[r2SCAN meta-GGA] ordered MgSiAs₁.₅P₀.₅ [C2]: one-dimensional r.m.s. amplitude of vibration of magnesium atoms at 298 K = 0.112 Å, one-dimensional r.m.s. amplitude of vibration of silicon atoms at 298 K = 0.086 Å, one-dimensional r.m.s. amplitude of vibration of arsenic atoms at 298 K = 0.092 Å, one-dimensional r.m.s. amplitude of vibration of phosphorus atoms at 298 K = 0.091 Å
[r2SCAN meta-GGA] Sc3AuAl3Si2 [P-62m]: electric field gradient Vzz at Au = -6.59 ×10²¹ V/m², electric field gradient asymmetry η at the gold nucleus = 0.00